hexagonal hydrogen bromide (P6<sub>3</sub>/mmc)
functional: MS2
remark: doubtful: it includes the strain energy of another functional's geometry
energy relative to the Cmc21 structure: 545.8 meV/atom

hexagonal silicon monoselenide (P6<sub>3</sub>mc)
functional: BEEF-vdW
energy relative to the Cmc21 structure: 565.9 meV/atom